Relaxed structures from a DFT study of In on Hf's site near the interface of amorphous HfO2 on amorphous In3GaZn2O8

They can include metastable forms and reference structures, such as a clean host or a free molecule. Learned potentials proposed many of the starting structures, and made any amorphous part.

A periodic cell (Ga10Hf39In31O160Zn20, charge -1), relaxed in HSE06:
260
Lattice="11 0 0 0 11 0 0 0 26.6804" pbc="T T T"
O 4.364 5.795 0.337
In 1.736 9.258 0.27
O 5.059 0.059 0.558
O 3.483 8.296 0.741
Ga 0.845 4.087 0.769
O 10.529 5.41 0.936
In 9.658 1.833 0.959
Zn 5.067 1.912 1.13
O 0.423 7.8 1.138
O 7.049 5.321 1.431
Zn 6.916 7.405 1.426
O 7.45 9.681 1.475
O 8.87 7.365 1.585
In 9.621 9.411 1.797
In 1.915 0.954 1.938
O 0.616 2.603 1.933
O 0.707 10.229 1.905
O 1.955 5.079 1.98
In 4.867 9.526 1.956
In 3.669 6.543 2.11
Zn 7.222 0.439 2.265
Zn 5.95 4.152 2.443
In 8.91 5.281 2.357
Ga 0.742 6.469 2.415
O 9.245 0.428 2.491
O 3.567 2.166 2.457
O 6.455 2.306 2.526
O 9.184 3.221 2.778
O 5.391 7.637 2.77
O 3.121 10.417 2.928
Zn 3.032 3.836 3.282
O 2.126 7.367 3.284
O 4.615 5.05 3.448
O 5.779 10.721 3.543
O 10.501 5.983 3.669
In 1.53 9.263 3.688
Zn 4.214 0.846 3.858
O 10.252 9.108 3.888
Zn 7.778 2.444 3.977
In 0.011 3.352 4.011
O 7.897 5.633 4.245
O 0.659 1.284 4.321
In 9.934 0.125 4.527
In 5.761 6.588 4.668
In 9.226 7.398 4.665
O 1.853 3.999 4.765
O 7.27 8.104 4.877
O 8.003 0.686 4.951
In 6.621 9.946 5.314
O 3.462 1.31 5.518
O 9.798 3.671 5.641
O 7.061 3.098 5.688
O 3.819 6.906 5.674
O 1.828 9.307 5.738
Ga 8.086 4.656 5.855
In 2.596 5.262 6.23
In 1.518 1.09 6.262
O 4.725 9.705 6.313
O 6.312 5.518 6.354
O 10.63 0.009 6.532
O 9.889 7.904 6.549
Ga 3.332 8.47 6.505
Ga 4.248 0.395 6.925
Zn 5.504 3.591 6.88
In 7.609 1.421 6.956
Zn 0.302 9.151 6.976
O 7.417 10.357 7.201
O 5.554 1.568 7.407
O 3.833 4.26 7.497
O 8.808 5.292 7.453
O 1.007 5.491 7.483
In 10.564 3.949 7.668
O 2.722 0.258 7.913
O 0.838 2.226 7.916
Ga 9.132 7.027 7.935
O 9.068 2.293 8.066
Zn 6.351 6.041 8.179
O 2.795 8.093 8.227
In 10.284 0.557 8.57
O 7.522 7.541 8.73
O 6.329 4.067 8.809
O 0.461 9.746 8.858
Zn 1.462 6.701 8.977
In 7.019 9.642 9.085
O 10.39 6.997 9.281
Zn 5.42 1.304 9.43
Zn 2.112 1.907 9.362
In 4.301 4.442 9.55
In 2.605 9.754 9.527
O 5.017 10.375 9.566
O 7.289 1.237 9.729
O 9.022 10.024 9.727
In 8.013 3.336 9.752
O 10.018 4.209 9.785
O 5.26 6.398 9.836
O 3.973 2.432 9.882
O 2.649 5.626 10.231
Ga 10.481 8.779 10.247
O 10.406 1.181 10.517
O 2.299 0.418 10.735
O 1.308 8.011 10.685
Ga 9.775 5.878 10.765
In 6.986 7.034 11.002
In 3.76 7.141 11.148
O 1.63 2.932 11.165
O 7.987 5.242 11.162
O 6.646 9.058 11.155
In 8.512 0.558 11.263
O 9.139 7.635 11.315
O 3.567 9.117 11.493
Ga 5.156 10.101 11.548
In 10.595 3.003 11.6
Zn 0.743 0.356 11.844
O 8.498 2.684 11.768
In 3.548 1.892 11.92
O 4.041 4.045 12.093
In 2.021 4.744 12.088
O 10.862 5.209 12.139
O 10.775 9.66 12.055
O 5.411 0.868 12.213
O 5.397 6.733 12.552
In 1.297 8.294 12.753
Zn 8.014 4.181 12.909
O 10.794 1.471 13.15
O 2.585 6.558 13.111
In 9.104 8.772 13.075
O 8.067 10.688 13.05
Ga 4.954 5.077 13.276
O 2.601 0.985 13.55
O 5.193 9.834 13.635
O 6.372 4.089 13.82
O 10.681 7.463 13.826
O 1.194 3.874 13.905
Zn 5.849 8.032 14.012
O 7.713 7.726 14.094
Hf 6.336 0.406 14.233
Hf 10.954 5.544 14.332
Zn 3.366 10.352 14.331
O 9.196 4.547 14.395
O 2.245 8.755 14.561
Zn 9.754 0.693 14.707
Hf 1.16 1.983 14.687
O 4.297 5.3 14.997
O 5.207 1.932 15.106
Hf 3.098 7.005 15.316
O 8.038 0.455 15.423
O 0.467 10.916 15.378
Zn 8.277 6.743 15.595
O 10.42 2.41 15.66
O 1.472 5.852 15.748
O 4.864 7.966 15.695
Hf 5.798 3.912 15.802
O 5.781 10.727 16.13
O 2.436 2.347 16.214
O 9.998 5.952 16.204
O 3.083 10.703 16.278
O 7.482 2.842 16.391
Hf 9.261 3.862 16.43
O 6.932 5.472 16.39
Hf 1.346 9.735 16.717
Hf 4.32 1.198 16.841
O 2.344 7.813 17.129
O 7.64 7.947 17.082
Hf 5.795 8.954 17.226
O 4.561 3.44 17.326
Hf 7.802 0.96 17.353
O 10.752 8.292 17.392
O 0.161 4.132 17.566
Hf 0.633 6.413 17.569
O 9.508 10.729 17.694
Hf 2.071 3.345 17.883
O 5.951 1.353 18.238
O 9.266 2.132 18.244
O 8.673 4.707 18.203
Hf 7.097 6.044 18.352
Hf 9.027 8.857 18.372
O 5.33 7.409 18.465
O 4.465 9.899 18.528
O 7.237 10.071 18.459
O 1.298 10.696 18.497
O 3.373 1.885 18.667
O 2.177 5.223 18.675
O 0.926 2.19 19.12
Hf 10.518 0.613 19.241
O 5.984 4.802 19.269
Hf 10.095 3.729 19.422
Hf 5.254 2.988 19.451
O 10.731 5.945 19.488
O 8.354 7.225 19.52
Hf 3.749 8.187 19.557
O 1.624 7.803 19.831
O 10.059 9.511 20.012
Hf 2.535 0.727 20.123
In 5.918 10.708 20.066
O 6.867 2.514 20.501
Hf 1.573 5.832 20.613
O 3.669 6.469 20.641
O 9.857 2.007 20.7
O 8.75 4.551 20.725
O 4.521 1.123 20.752
O 2.76 9.81 20.839
O 0.653 0.247 21.018
O 0.509 4.046 21.036
O 5.051 8.892 21.007
Hf 9.34 6.387 21.131
O 4.347 3.713 21.177
Hf 0.745 9.132 21.216
O 7.388 10.677 21.45
O 2.319 1.979 21.747
O 0.141 7.021 21.885
Hf 7.527 3.522 21.994
Hf 0.336 2.203 22.082
O 8.086 7.624 22.129
Hf 4.415 5.503 22.257
O 6.441 5.243 22.398
O 2.277 5.662 22.539
Hf 4.192 2.172 22.656
Hf 3.914 9.19 22.663
Hf 8.234 9.547 22.684
O 10.265 9.438 22.817
O 1.983 8.593 22.868
O 8.89 5.372 23.086
O 4.247 0.082 23.162
O 6.234 2.398 23.274
O 8.936 2.633 23.286
O 4.765 7.385 23.338
O 0.62 0.709 23.736
O 4.056 4.068 23.662
O 0.453 3.285 23.836
Hf 7.306 6.598 23.811
Hf 1.373 6.879 23.819
O 7.287 8.654 24.291
O 8.643 10.92 24.289
O 3.229 1.86 24.593
Hf 9.74 4.238 24.561
Hf 7.57 1.719 24.671
Hf 10.546 10.271 24.696
O 10.961 5.934 24.922
O 3.768 9.248 24.9
O 6.166 0.223 24.969
O 5.794 5.827 25.018
O 2.819 6.322 25.074
Hf 4.157 0.166 25.296
Hf 1.192 1.929 25.266
O 0.609 8.527 25.264
O 8.061 3.52 25.493
O 8.453 6.258 25.496
Hf 3.858 4.358 25.621
Hf 4.512 7.409 25.588
Hf 7.324 9.906 26.077
O 10.874 0.597 26.207
O 10.614 3.146 26.225
O 9.326 9.164 26.232
O 2.18 3.531 26.306
Zn 6.777 4.694 26.31
O 5.278 3.217 26.433
Hf 10.059 7.131 26.372
O 2.398 0.317 26.531
O 6.046 8.337 26.585
O 7.971 0.985 26.651

A periodic cell (Ga10Hf39In31O160Zn20, charge -1), relaxed in HSE06:
260
Lattice="11 0 0 0 11 0 0 0 26.6804" pbc="T T T"
O 7.909 0.953 0.004
In 1.683 9.274 0.221
O 4.331 5.743 0.303
O 4.967 0.096 0.576
O 3.442 8.3 0.688
Ga 0.826 4.105 0.771
In 9.617 1.846 0.94
O 10.509 5.424 0.925
Zn 5.025 1.961 1.117
O 0.415 7.804 1.101
O 7.009 5.37 1.47
Zn 6.908 7.464 1.454
O 7.418 9.667 1.454
O 8.866 7.388 1.564
In 9.589 9.44 1.769
In 1.882 0.965 1.941
O 0.587 2.614 1.931
In 4.815 9.538 1.937
O 0.678 10.237 1.88
O 1.933 5.087 1.989
In 3.653 6.54 2.066
Zn 7.179 0.454 2.183
In 8.895 5.301 2.341
O 3.533 2.186 2.449
Ga 0.724 6.489 2.396
O 9.207 0.445 2.485
O 6.419 2.329 2.52
Zn 5.95 4.179 2.497
O 9.157 3.238 2.776
O 5.344 7.659 2.763
O 3.086 10.436 2.929
Zn 3.009 3.854 3.282
O 2.117 7.384 3.254
O 4.588 5.072 3.462
O 5.763 10.739 3.518
O 10.488 6.006 3.656
In 1.506 9.268 3.677
Zn 4.203 0.866 3.838
O 10.239 9.125 3.874
Zn 7.755 2.432 3.963
In 10.994 3.365 3.998
O 7.893 5.649 4.245
O 0.646 1.291 4.313
In 9.921 0.137 4.516
In 5.742 6.61 4.664
In 9.214 7.416 4.656
O 1.838 3.997 4.777
O 7.256 8.125 4.853
O 7.995 0.697 4.959
In 6.609 9.97 5.29
O 3.457 1.326 5.506
O 9.808 3.694 5.644
O 7.07 3.109 5.688
O 3.812 6.92 5.681
O 1.819 9.31 5.734
Ga 8.094 4.669 5.849
In 2.603 5.266 6.224
In 1.516 1.108 6.251
O 6.316 5.538 6.35
O 4.718 9.722 6.3
O 10.629 0.025 6.531
O 9.887 7.914 6.544
Ga 3.326 8.487 6.505
Ga 4.248 0.413 6.91
Zn 5.515 3.607 6.874
In 7.616 1.429 6.964
Zn 0.296 9.166 6.973
O 7.406 10.362 7.193
O 5.556 1.58 7.402
O 3.843 4.27 7.498
O 8.812 5.298 7.462
O 1.025 5.503 7.491
In 10.583 3.963 7.662
O 2.729 0.275 7.912
O 0.852 2.235 7.923
Ga 9.156 7.031 7.939
O 9.086 2.303 8.067
Zn 6.371 6.055 8.173
O 2.818 8.11 8.24
In 10.311 0.572 8.575
O 7.549 7.549 8.739
O 6.345 4.08 8.808
O 0.482 9.754 8.863
Zn 1.49 6.714 8.98
In 7.036 9.652 9.079
O 10.425 7.012 9.279
Zn 5.426 1.309 9.421
Zn 2.136 1.915 9.367
In 4.318 4.454 9.547
In 2.628 9.773 9.532
O 5.018 10.378 9.574
O 7.299 1.252 9.711
In 8.04 3.359 9.736
O 9.043 10.037 9.729
O 10.057 4.221 9.788
O 5.283 6.41 9.834
O 3.99 2.445 9.889
O 2.673 5.642 10.249
Ga 10.516 8.793 10.261
O 10.436 1.183 10.531
O 1.34 8.025 10.713
O 2.326 0.428 10.751
Ga 9.824 5.895 10.766
In 7.023 7.05 10.992
O 8.03 5.266 11.143
In 3.792 7.161 11.142
O 6.659 9.064 11.146
In 8.521 0.578 11.243
O 1.659 2.941 11.188
O 9.187 7.657 11.318
O 3.589 9.127 11.548
Ga 5.179 10.117 11.548
In 10.626 3.01 11.6
O 8.531 2.7 11.75
Zn 0.773 0.381 11.871
In 3.583 1.897 11.934
O 4.06 4.05 12.098
In 2.051 4.756 12.108
O 10.825 9.678 12.088
O 5.438 0.866 12.214
O 10.9 5.224 12.154
O 5.427 6.731 12.544
In 1.352 8.316 12.791
Zn 8.066 4.213 12.876
O 8.075 10.697 13.017
In 9.143 8.797 13.078
O 10.84 1.498 13.188
O 2.626 6.572 13.161
Ga 5.008 5.069 13.258
O 2.631 1.008 13.581
O 5.246 9.846 13.669
O 6.415 4.044 13.753
O 10.72 7.485 13.847
O 1.24 3.913 13.95
O 7.749 7.707 14.045
Zn 5.888 8.032 13.996
Hf 6.419 0.37 14.259
Zn 3.416 10.365 14.348
O 9.216 4.614 14.377
Hf 0.001 5.573 14.353
Hf 1.213 2.01 14.735
O 2.278 8.747 14.656
Zn 9.832 0.716 14.753
O 4.369 5.268 14.997
O 5.23 1.889 15.07
Hf 3.186 6.961 15.327
O 8.164 0.252 15.445
O 0.567 0.006 15.474
Zn 8.299 6.709 15.538
O 10.421 2.445 15.689
Hf 5.878 3.829 15.742
O 4.92 7.965 15.676
O 1.504 5.912 15.797
O 10.025 5.932 16.238
O 5.885 10.751 16.196
O 2.447 2.376 16.301
O 7.553 2.701 16.307
O 7.059 5.35 16.342
O 3.208 10.694 16.283
Hf 9.22 3.894 16.395
Hf 1.447 9.718 16.725
Hf 4.397 1.212 16.863
O 7.681 7.872 17.041
O 4.803 3.332 17.334
O 2.551 7.77 17.267
O 10.86 8.248 17.319
Hf 5.875 8.921 17.261
Hf 7.849 0.836 17.362
O 0.061 4.055 17.633
Hf 0.625 6.34 17.621
O 9.605 10.685 17.904
Hf 1.878 3.17 18.027
O 8.615 4.591 18.21
O 6.016 1.278 18.313
Hf 7.061 5.986 18.334
Hf 9.116 8.75 18.309
O 5.295 7.316 18.362
O 7.311 9.974 18.416
O 9.051 1.976 18.571
O 1.786 10.326 18.555
O 3.383 1.863 18.691
O 2.147 5.108 18.69
O 4.648 9.783 18.693
O 0.813 1.952 19.187
Hf 3.483 8.14 19.172
O 5.988 4.798 19.367
Hf 5.251 2.972 19.466
Hf 9.996 3.64 19.469
O 10.681 5.905 19.488
O 8.296 7.161 19.466
Hf 9.939 0.419 19.826
O 1.5 7.708 19.757
O 10.111 9.172 20.027
Hf 2.543 0.568 20.056
In 6.159 10.899 20.107
O 6.822 2.461 20.592
Hf 1.562 5.785 20.605
O 3.692 6.664 20.576
O 8.713 4.573 20.731
O 4.548 1.107 20.752
O 3.023 9.615 20.828
O 8.226 10.858 20.89
O 0.641 0.078 21.005
O 9.799 2.11 20.996
O 0.555 4.019 20.975
O 4.242 3.74 21.104
Hf 9.318 6.42 21.109
Hf 0.769 9.009 21.253
O 2.331 1.894 21.698
O 5.969 9.628 21.818
O 0.148 6.97 21.907
Hf 7.545 3.526 22.041
Hf 0.444 2.257 22.131
Hf 4.425 5.544 22.139
O 8.057 7.656 22.09
O 6.432 5.225 22.39
O 2.316 5.675 22.485
Hf 7.988 9.612 22.53
Hf 4.161 2.203 22.625
Hf 4.078 9.245 22.662
O 10.123 9.423 22.768
O 2.028 8.579 22.874
O 8.88 5.391 23.071
O 4.066 0.16 23.2
O 6.191 2.388 23.284
O 4.835 7.374 23.257
O 8.82 2.713 23.455
O 4.077 4.12 23.586
O 0.582 0.73 23.719
O 0.423 3.326 23.839
Hf 7.292 6.617 23.785
Hf 1.383 6.884 23.796
O 8.506 10.962 24.191
O 7.298 8.639 24.292
O 3.211 1.979 24.622
Hf 9.662 4.296 24.639
Hf 10.421 10.28 24.593
Hf 7.472 1.78 24.765
O 3.842 9.252 24.838
O 10.973 5.952 24.93
O 6.092 0.224 24.982
O 5.813 5.852 25.018
O 2.835 6.306 25.023
O 0.557 8.555 25.214
Hf 4.093 0.211 25.289
Hf 1.129 1.933 25.283
Hf 3.826 4.299 25.547
O 8.472 6.212 25.468
Hf 4.506 7.389 25.563
O 8.052 3.531 25.677
Hf 7.278 9.883 26.033
O 10.777 0.604 26.159
O 10.6 3.154 26.229
O 9.284 9.182 26.192
O 5.287 3.171 26.338
O 2.145 3.541 26.311
Hf 10.052 7.164 26.339
Zn 6.715 4.736 26.354
O 2.324 0.337 26.493
O 6.012 8.332 26.585

A periodic cell (Ga10Hf39In31O160Zn20, net moment 1 μB), relaxed in HSE06:
260
Lattice="11 0 0 0 11 0 0 0 26.6804" pbc="T T T"
O 4.363 5.795 0.333
In 1.743 9.259 0.28
O 5.098 0.026 0.526
O 3.503 8.303 0.727
Ga 0.844 4.096 0.759
O 10.523 5.419 0.922
In 9.652 1.847 0.969
Zn 5.104 1.884 1.121
O 0.416 7.81 1.13
O 7.048 5.318 1.435
Zn 6.911 7.402 1.416
O 7.426 9.697 1.494
O 8.864 7.377 1.565
In 9.624 9.414 1.803
In 1.919 0.961 1.932
O 0.622 2.61 1.923
O 0.712 10.234 1.906
O 1.955 5.088 1.967
In 4.867 9.537 1.976
In 3.673 6.542 2.111
Zn 7.236 0.411 2.391
O 3.585 2.163 2.441
In 8.913 5.291 2.357
Ga 0.745 6.479 2.408
O 9.251 0.427 2.49
O 6.474 2.295 2.524
Zn 5.958 4.14 2.456
O 9.191 3.228 2.768
O 5.394 7.64 2.757
O 3.123 10.425 2.924
Zn 3.037 3.834 3.267
O 2.13 7.383 3.264
O 4.619 5.051 3.442
O 5.76 10.714 3.58
O 10.5 5.999 3.66
In 1.531 9.273 3.697
Zn 4.202 0.859 3.868
O 10.252 9.112 3.889
Zn 7.797 2.472 3.986
In 0.018 3.354 4.012
O 7.899 5.634 4.243
O 0.66 1.286 4.323
In 9.937 0.127 4.537
O 1.86 4.009 4.749
In 5.761 6.589 4.666
In 9.227 7.401 4.675
O 7.999 0.686 4.936
O 7.269 8.106 4.87
In 6.616 9.936 5.347
O 3.456 1.312 5.528
O 9.795 3.67 5.634
O 7.062 3.103 5.688
O 3.818 6.91 5.67
O 1.829 9.306 5.744
Ga 8.085 4.664 5.859
In 2.596 5.262 6.227
In 1.515 1.094 6.271
O 4.724 9.703 6.337
O 6.315 5.523 6.353
O 10.631 0.011 6.538
Ga 3.331 8.467 6.516
O 9.887 7.91 6.557
Ga 4.244 0.398 6.936
Zn 5.503 3.593 6.884
In 7.61 1.427 6.952
Zn 0.304 9.152 6.985
O 7.434 10.364 7.211
O 5.556 1.569 7.406
O 3.832 4.263 7.497
O 8.813 5.295 7.453
O 1.007 5.491 7.48
In 10.564 3.95 7.669
O 2.718 0.261 7.923
O 0.836 2.229 7.923
Ga 9.135 7.028 7.944
O 9.068 2.296 8.067
Zn 6.346 6.047 8.177
O 2.79 8.093 8.238
In 10.28 0.558 8.576
O 7.524 7.543 8.735
O 6.327 4.073 8.809
O 0.458 9.747 8.868
Zn 1.458 6.697 8.978
In 7.022 9.647 9.094
O 10.395 6.999 9.289
Zn 5.421 1.312 9.43
Zn 2.113 1.909 9.367
In 4.297 4.447 9.549
In 2.596 9.757 9.535
O 5.02 10.38 9.572
O 7.289 1.245 9.734
O 9.021 10.026 9.74
In 8.011 3.342 9.753
O 10.019 4.213 9.79
O 5.254 6.404 9.831
O 3.973 2.437 9.886
O 2.645 5.629 10.241
Ga 10.482 8.78 10.258
O 10.408 1.181 10.523
O 2.3 0.423 10.743
O 1.31 8.014 10.703
Ga 9.779 5.881 10.774
In 6.985 7.034 10.992
In 3.755 7.151 11.14
O 1.631 2.936 11.177
O 7.988 5.246 11.165
O 6.641 9.054 11.165
In 8.511 0.565 11.265
O 9.143 7.638 11.321
O 3.565 9.123 11.511
Ga 5.154 10.108 11.542
In 10.595 3.007 11.593
Zn 0.742 0.359 11.849
O 8.501 2.689 11.773
In 3.547 1.896 11.923
O 4.035 4.045 12.104
In 2.019 4.751 12.098
O 10.776 9.663 12.074
O 5.411 0.868 12.222
O 10.86 5.211 12.155
O 5.389 6.728 12.546
In 1.293 8.295 12.773
Zn 8.02 4.188 12.909
O 8.059 10.691 13.049
O 2.578 6.565 13.143
In 9.099 8.774 13.079
O 10.8 1.481 13.157
Ga 4.956 5.075 13.276
O 2.6 0.989 13.558
O 5.188 9.837 13.65
O 6.376 4.089 13.82
O 10.676 7.465 13.847
O 1.201 3.889 13.926
Zn 5.85 8.032 13.983
O 7.711 7.732 14.104
Hf 6.34 0.401 14.223
Hf 10.954 5.549 14.348
Zn 3.358 10.348 14.321
O 9.184 4.568 14.411
O 2.226 8.754 14.607
Zn 9.758 0.703 14.702
Hf 1.165 1.996 14.686
O 4.299 5.29 15.005
O 5.207 1.928 15.106
Hf 3.102 6.989 15.324
O 8.047 0.447 15.42
O 0.461 10.922 15.394
Zn 8.281 6.721 15.582
O 10.423 2.42 15.666
O 4.87 7.955 15.675
Hf 5.8 3.902 15.794
O 1.472 5.862 15.78
O 2.444 2.363 16.22
O 10.001 5.946 16.231
O 5.802 10.731 16.15
O 3.078 10.717 16.27
O 7.479 2.825 16.401
Hf 9.255 3.859 16.435
O 6.939 5.455 16.395
Hf 1.354 9.731 16.7
Hf 4.316 1.199 16.831
O 7.643 7.935 17.077
O 2.392 7.805 17.184
Hf 5.796 8.925 17.192
Hf 7.793 0.939 17.343
O 4.593 3.428 17.347
O 10.765 8.287 17.409
O 0.155 4.121 17.588
Hf 0.639 6.411 17.597
O 9.488 10.704 17.704
Hf 2.053 3.334 17.895
O 8.661 4.681 18.218
O 5.939 1.325 18.26
O 9.259 2.106 18.252
Hf 7.09 6.023 18.355
O 5.319 7.389 18.448
Hf 9.023 8.826 18.363
O 4.427 9.869 18.469
O 7.225 10.039 18.483
O 1.273 10.673 18.503
O 3.361 1.875 18.667
O 2.183 5.207 18.7
O 0.915 2.164 19.13
Hf 10.496 0.597 19.244
O 5.999 4.79 19.319
Hf 10.083 3.707 19.428
Hf 5.241 2.985 19.452
O 10.717 5.921 19.504
O 8.348 7.199 19.513
Hf 3.702 8.165 19.483
O 1.581 7.777 19.805
In 5.817 10.712 19.948
Hf 2.504 0.715 20.112
O 9.974 9.499 20.071
O 6.851 2.475 20.522
Hf 1.561 5.809 20.628
O 4.506 1.12 20.744
O 9.849 1.985 20.711
O 8.748 4.533 20.736
O 3.659 6.52 20.668
O 2.759 9.778 20.794
O 0.638 0.211 21.022
O 0.505 4.029 21.041
O 5.09 8.951 20.965
Hf 9.335 6.372 21.127
O 4.325 3.717 21.172
Hf 0.749 9.101 21.201
O 7.556 10.806 21.229
O 2.305 1.957 21.742
O 0.134 7.012 21.883
Hf 7.508 3.532 21.995
Hf 0.326 2.189 22.089
O 8.063 7.652 22.089
Hf 4.409 5.503 22.26
O 6.434 5.247 22.396
O 2.272 5.659 22.547
Hf 3.93 9.174 22.624
Hf 4.175 2.167 22.651
Hf 8.299 9.521 22.674
O 1.986 8.588 22.839
O 10.255 9.374 22.855
O 4.268 0.062 23.134
O 8.877 5.409 23.085
O 6.227 2.373 23.256
O 8.922 2.663 23.277
O 4.828 7.399 23.32
O 0.605 0.706 23.736
O 4.058 4.059 23.66
O 0.445 3.284 23.831
Hf 7.281 6.615 23.81
Hf 1.369 6.889 23.825
O 8.659 10.965 24.195
O 7.368 8.693 24.254
O 3.221 1.835 24.567
Hf 9.737 4.251 24.556
Hf 7.57 1.736 24.674
Hf 10.536 10.289 24.729
O 6.175 0.219 24.939
O 10.953 5.946 24.919
O 3.77 9.236 24.871
O 5.785 5.816 25.011
O 2.828 6.33 25.053
Hf 4.16 0.148 25.276
Hf 1.194 1.935 25.263
O 0.609 8.544 25.263
O 8.059 3.539 25.486
O 8.435 6.282 25.487
Hf 3.873 4.356 25.622
Hf 4.509 7.413 25.596
Hf 7.308 9.939 26.109
O 10.885 0.607 26.219
O 10.609 3.152 26.217
O 9.312 9.199 26.233
O 2.182 3.535 26.291
Zn 6.777 4.703 26.315
O 5.284 3.197 26.417
Hf 10.045 7.143 26.37
O 2.414 0.313 26.525
O 6.088 8.314 26.53
O 7.999 0.983 26.61
